Calculated properties

gaseous OsBr3⁻, quintet, anion of: osmium tribromide; ωB97X-D3(BJ); net atomic charge of osmium in the Hirshfeld scheme: 0.05 e; partial charge per Br atom (Hirshfeld): -0.35 e; Hirshfeld spin population on the Os atom: 3.21; Hirshfeld atomic spin population of each Br: 0.27
Y-doped rutile TiO2 with 2 Y replacing Ti and 1 O vacancy per 8 formula units, lowest-energy configuration found, (101) film coherently strained to IrO2, space group P1; LDA (remark: not checked against measurements; the rutile cell is partly reconstructed); total-energy difference (strained minus stress-free cell): 67.9 meV per formula unit; average in-plane normal stress (positive in tension): -1.7 GPa; imposed in-plane lattice strain via the basal cell edge (+ = tensile): -5.45 %; in-plane film strain due to the mismatch in c (positive if tensile): 1.28 %
the aqueous equilibrium [MoO3(OH)]⁻ + C6H6O2 ⇌ [MoO2(C6H4O2)(OH)(H2O)]⁻, ligand, in any protonation state: catecholate; ωB97M-V/SMD//B3LYP-D4 with no outer waters (remark: not checked against measurements, and ωB97M-V/SMD's mean absolute error on binding constants is 8.1 log units); decimal logarithm of the equilibrium constant K at 25 °C: -0.4; ΔG° of reaction at 25 °C: 2.3 kJ/mol
an isolated pair of neutral Ba atoms, lowest electronic state found, the interaction energy over the bare nuclei's repulsion; scalar-relativistic r2SCAN (remark: not checked against measurements); φ(r = 1.4 Å): 0.00288; φ(r = 1.5 Å): 0.00223; φ(r = 1.6 Å): 0.00171; φ(r = 1.8 Å): 0.000991; φ(r = 2 Å): 0.000559; φ(r = 2.2 Å): 0.000296
a-In-Zn-O (cation ratio In:Zn = 1:3), O atom (bonded to 4 Zn; 2.64 Å from the defect) at an O vacancy (charge +2; the missing O was bonded to 1 In and 3 Zn; nearest metals Zn at 1.7 Å, In at 2.0 Å, Zn at 2.6 Å, Zn at 3.1 Å and Zn at 3.2 Å); LAK on r2SCAN geometries (remark: such values missed their lab check; a learned potential made the glass); oxygen-17 quadrupolar coupling C_Q: 1.38 MHz
gaseous RuH2Cl4; ωB97X-D3(BJ) (remark: a structure keeps a stray imaginary mode; spin-contaminated; a species has a lower, rearranged form); μ: 1.70 D
carbon interstitial in an ruthenium(0001)/amorphous HfO2/ruthenium(0001) stack, 1.0 Å from the outermost electrode layer at interface 1, areal density 10.5×10¹³ cm⁻²; LAK (remark: one site in one model); change in the electrode's Bader electron count caused by the defect: -0.76; atoms-in-molecules (AIM) net charge on the carbon atom: -0.89 e
the reaction SiCl2I* → SiCl2* + I* on Si/Ti-terminated C54-TiSi2(131) (axes a < b < c); optB88-vdW//rev-vdW-DF2 (remark: the same calculation in rev-vdW-DF2 missed its lab check); activation energy (E_a) relative to the adsorbed reactant state: 0.47 eV
the reaction NHN* → NH* + N* on Cu(111); optB88-vdW//rev-vdW-DF2 (remark: not checked against measurements); energy change of the surface reaction, each species adsorbed on its own: -0.03 eV
AlH3* + RhCl3* → AlH3Cl* + RhCl2* on RhAl(110) (Al/Rh termination); optB88-vdW//rev-vdW-DF2 (remark: this method puts whole depositions too far uphill); energy change of the surface reaction, each species adsorbed on its own: -1.21 eV
monoclinic hafnium oxide [P2_1/c], silicon-lutetium pair (Si_{Hf}–Lu_{Hf}), charge -1, C1 symmetry, atom: the defect's Si, with 4 O as neighbours; r²SCAN; highest local vibrational mode (LVM) frequency with only this atom allowed to move: 628 cm-1; Einstein wavenumber along the intermediate principal axis (all other atoms fixed): 602 cm-1; Einstein-oscillator wavenumber ν̃_E for one atom vibrating along its axis of smallest force constant in an otherwise rigid lattice: 531 cm-1
polar orthorhombic (Pca21) HfO2 with Ti on 18.8% of the cation sites, stress-free, one quasi-random Hf26Ti6O64 cell; r2SCAN+rVV10; effective coordination number of Ti: 5.9; average bond length of Ti: 2.011 Å; effective coordination number of Hf: 6.7; average bond length of Hf: 2.123 Å; effective coordination number of O: 3.3; average bond length of O: 2.098 Å
CuAl2 [I4/mcm], free-standing 1.84 nm thick (110) film, 17 atomic layers, both faces Al-terminated and cut 1.35 Å above the next Al layer, with 4.9 F atoms/nm² adsorbed in an ordered layer on the top face, 300 K, current along [001]; RPBE on rescaled r2SCAN geometries (remark: not checked against measurements); ballistic conductance per unit width for a Fermi level shift of -0.2 eV: 15.6 G₀/nm; ballistic conductance per unit width for a Fermi level shift of -0.1 eV: 15.2 G₀/nm; ballistic conductance per unit width for a Fermi level shift of +0.1 eV: 16.1 G₀/nm; ballistic conductance per unit width for a Fermi level shift of +0.2 eV: 15.1 G₀/nm
AlMe3 adsorbed on α-cristobalite SiO2(101) with 4.9 Cl per nm², coverage 0.61 per nm², reacted: split into AlC2H6Cl (with Cl from the surface, unbound) and CH3 (on Si), 1 Al-C bond opened; HSE06-D3//r2SCAN+rVV10 (remark: not checked against measurements; counts from the monomer, though the vapour can be largely dimers; other products may be lower); reactive adsorption energy E_ads vs. gas-phase adsorbate (more negative = stronger binding): -1.54 eV
clean (001) face of ZrO2 in the monoclinic phase; r2SCAN on r2SCAN+rVV10 geometries (remark: the surface is metastable, as it has a lower form); surface-normal component of the clamped-ion dielectric tensor at the center of a thin slab: 4.4
the gas-phase reaction [InH2Cl]2 → 2 InH2Cl; PBE0-D3(BJ) (remark: not checked against measurements); dissociation enthalpy ΔH at 298 K: 128.6 kJ/mol; reaction entropy ΔS_r (298 K, 1 bar): 164 J/(mol K)
the gas-phase reaction Hf(MeCp)2Me(OMe) + NH3 → Hf(MeCp)Me(NH2)(OMe) + MeCpH; transition-state theory on CCSD(T)//PBE0-D3(BJ) (remark: not checked against measurements; the barrier from the reactants' complex may be much higher); log10(k′/s⁻¹), with k′ the pseudo-first-order rate constant at 100 Pa co-reactant and 200 °C: -12.9; log10(k′/s⁻¹), with k′ the pseudo-first-order rate constant at 100 Pa co-reactant and 300 °C: -10.3; log10(k′/s⁻¹), with k′ the pseudo-first-order rate constant at 100 Pa co-reactant and 400 °C: -8.4
non-crystalline Al2O3 with 7.2 surface OH groups per square nanometer, reaction PhCOOH → C7H5O2* + H* (by O-H scission; PhCOOH = benzoic acid), 1.11 nm² surface unit cell; HSE06-D3(BJ)//r2SCAN+rVV10 (remark: r2SCAN+rVV10 missed its lab check on barriers; one patch of a glass that a learned potential made; other bonds change too; the slab has a lower form); transition-state energy relative to the separated reactants: -1.29 eV
gaseous CrO2F2, name: difluorodioxochromium; PBE0-D3(BJ)//ωB97X-D3(BJ) (remark: not checked against measurements; the double hybrid and the other functionals disagree); vertical ionization potential: 12.73 eV; adiabatic ionisation energy: 12.29 eV; vertical electron affinity: 3.02 eV; adiabatic electron affinity (EA_a): 3.66 eV; anion VDE: 4.24 eV
SiC [P63mc], Ti on Si's site at the single Shockley stacking fault (3,1) on (0001), 4H polytype, Zhdanov numbers counted towards the Si face, charge 0; r2SCAN (VASP) (remark: not checked against measurements); segregation energy E_seg from a cubic site in the bulk to the site nearest the stacking-fault plane (negative values indicate attraction): 0.102 eV; segregation energy at the most favorable site near the fault (relative to the bulk cubic site, negative if bound): -0.009 eV
ZnInGaO4 [R3m], Ir on In's site; HSE06; no-phonon line energy for hole trapping by the defect in charge state 0: 1.92 eV; structural relaxation energy after a defect of charge 0 captures a hole: 0.73 eV; ⟨ħω⟩ (h⁺ capture, initial q = 0): 61 meV; lower limit of the Huang-Rhys parameter for hole capture at q = 0: 12.0; classical nonradiative hole-trapping barrier (defect charge 0 before capture): 0.49 eV; PL peak position for radiative hole capture by the 0 charge state: 1.20 eV
zinc-blende AlP [F-43m]; HSE06; P-Al bond length (4 nearest Al atoms): 2.37 Å; P–Al stretching force constant for the 4 nearest Al neighbors: 6.5 eV/Å²
Mg-doped wurtzite ZnO with Mg on 25% of cation sites, confined to alternate (0001) planes, Zn36Mg12O48 cell at zero stress, uniform ferroelectric switching through the h-BN-like structure; PBEsol; half the switched polarization along c: 83.1 μC cm⁻²
a regular Si-Si bond near the interface of SiO2 on Si(110) (model 2), 1.9 Å into the Si from interface 2, at a site bonded to 1 O + 3 Si; TASK (remark: one site in one model; shallow levels aren't counted); Fermi-level-independent charge state within the band gap of Si: 0.00 e